First-principles data

DFT (r2SCAN) predicts that triclinic C₁₄H₄S₁₂ [P1̄] (-2% biaxial strain in the (001) plane) has an electron band mass of 2.43 m_e.